Computed values

chlorine-modified silicon (100) (starting surface: clean, p(2×2) asymmetric dimers, amount added: 6.8 atoms/nm²), recoil ejection of Cl from the surface, Cl recoil perpendicular to and away from the surface, outermost site, 1 Cl–Si surface bond, cell area 1.18 nm², 0 K
functional: DFT (r2SCAN)
remark: this method missed its lab check on differences between elements' cohesive energies
rigid dissociation energy for loss of neutral Cl (no atoms relaxed): 4.07 eV